Compound  Symmetry  Theory  Result
Ba1 In2 Sn3  P6/mmm  DFT-r2SCAN  quadrupole coupling size (In) 28.7 MHz; highest NQR line (In) 4.78 MHz; field gradient Vzz (Sn) 5.91 ×10²¹ V/m²; field gradient's asymmetry (Sn) 0.93
Ni1 Pd1 Rh6  C2/m  DFT-r2SCAN  quadrupole coupling size (Pd) 7.55 MHz; highest NQR line (Pd) 2.10 MHz
Ca2 Ir3 Nb1  P6$_3$/mmc  DFT-r2SCAN  quadrupole coupling size (Nb) 113 MHz; highest NQR line (Nb) 18.8 MHz
B3 Sc1 Ta1  Cmcm  DFT-r2SCAN  quadrupole coupling size (Ta) 1131 MHz; highest NQR line (Ta) 242 MHz
In2 Sr2 Zn15  R-3m  DFT-r2SCAN  quadrupole coupling size (In) 136 MHz; highest NQR line (In) 22.7 MHz
Cu1 La4 N2  Cmcm  DFT-r2SCAN  quadrupole coupling size (N) 0.577 MHz; highest NQR line (N) 0.464 MHz
B1 Ga1 La1 Rh3  Cmcm  DFT-r2SCAN  quadrupole coupling size (Ga) 38.2 MHz; highest NQR line (Ga) 19.1 MHz; field gradient Vzz (B) 0.83 ×10²¹ V/m²; field gradient's asymmetry (B) 0.09; quadrupole coupling size (B) 0.814 MHz; highest NQR line (B) 0.408 MHz
Cu3 F12 K4 Na1  Im-3m  DFT-r2SCAN  quadrupole coupling size (Na) 1.38 MHz; highest NQR line (Na) 0.691 MHz; field gradient Vzz (Cu) -14.4 ×10²¹ V/m²; field gradient's asymmetry (Cu) 0.70; quadrupole coupling size (Cu) 76.5 MHz; highest NQR line (Cu) 41.3 MHz
Ni1 O6 Ru1 Te1  P-31c  r2SCAN+U  quadrupole coupling size (O) 6.98 MHz; highest NQR line (O) 1.96 MHz
Pd2PtSb  P4/mmm  DFT-r2SCAN  quadrupole coupling size (Sb) 24.1 MHz; highest NQR line (Sb) 7.24 MHz
Ba2 Gd1 O6 Ru1  Fm-3m  DFT-r2SCAN  quadrupole coupling size (Gd) 5.74 MHz; highest NQR line (Gd) 2.87 MHz; field gradient Vzz (Ru) 0.055 ×10²¹ V/m²; field gradient's asymmetry (Ru) 0.00; quadrupole coupling size (Ru) 0.611 MHz; highest NQR line (Ru) 0.183 MHz
Ca1 Ga2 I8  C2/m  r2SCAN+rVV10  quadrupole coupling size (Ga) 11.5 MHz; highest NQR line (Ga) 5.77 MHz
Ge2 N1 O1 Sr6  P2$_1$/c  r2SCAN+rVV10  quadrupole coupling size (O) 0.048 MHz; highest NQR line (O) 0.013 MHz; field gradient Vzz (N) -0.09 ×10²¹ V/m²; field gradient's asymmetry (N) 0.38; quadrupole coupling size (N) 0.042 MHz; highest NQR line (N) 0.036 MHz
In1 S3 Sb1  C2/m  r2SCAN+rVV10  quadrupole coupling size (Sb) 157 MHz; highest NQR line (Sb) 47.0 MHz
Mo2 S4 Ti1  C2/m  DFT-r2SCAN  quadrupole coupling size (Mo) 1.79 MHz; highest NQR line (Mo) 0.514 MHz
Ca1 Cd1 P2 Sr1  Cmc2$_1$  r2SCAN+rVV10  quadrupole coupling size (Ca) 1.34 MHz; highest NQR line (Ca) 0.285 MHz; field gradient Vzz (Cd) 6.86 ×10²¹ V/m²; field gradient's asymmetry (Cd) 0.49
Cr1 Mo1 Se4  P-6m2  r2SCAN+rVV10  quadrupole coupling size (Mo) 3.73 MHz; highest NQR line (Mo) 1.12 MHz
Cl1 Na1 O2  C2/c  DFT-r2SCAN  quadrupole coupling size (Cl) 103 MHz; highest NQR line (Cl) 53.1 MHz; field gradient Vzz (O) 24.5 ×10²¹ V/m²; field gradient's asymmetry (O) 0.41; quadrupole coupling size (O) 15.2 MHz; highest NQR line (O) 4.42 MHz
Cl3 In1 K1 Li1  P2$_1$/m  r2SCAN+rVV10  quadrupole coupling size (Li) 0.062 MHz; highest NQR line (Li) 0.032 MHz; field gradient Vzz (In) -8.76 ×10²¹ V/m²; field gradient's asymmetry (In) 0.18; quadrupole coupling size (In) 164 MHz; highest NQR line (In) 27.2 MHz
Ba1 In12 Pd6  R-3m  DFT-r2SCAN  quadrupole coupling size (Pd) 12.1 MHz; highest NQR line (Pd) 3.47 MHz
Cs2 H6 Mn1 Rh1  P-3m1  DFT-r2SCAN  quadrupole coupling size (H) 0.043 MHz; highest NQR line (H) 0.039 MHz
La3CoIn3Sn2  P-62m  DFT-r2SCAN  quadrupole coupling size (Co) 71.8 MHz; highest NQR line (Co) 15.4 MHz; field gradient Vzz (In) -11.4 ×10²¹ V/m²; field gradient's asymmetry (In) 0.27; quadrupole coupling size (In) 213 MHz; highest NQR line (In) 35.4 MHz
Bi1 C1 Mg1 Sc2  P4/mmm  DFT-r2SCAN  quadrupole coupling size (Bi) 130 MHz; highest NQR line (Bi) 21.6 MHz
K2 Na1 Ta1 Te4  I-42m  r2SCAN+rVV10  quadrupole coupling size (Na) 1.99 MHz; highest NQR line (Na) 0.996 MHz; field gradient Vzz (Ta) -2.44 ×10²¹ V/m²; field gradient's asymmetry (Ta) 0.00; quadrupole coupling size (Ta) 187 MHz; highest NQR line (Ta) 40.0 MHz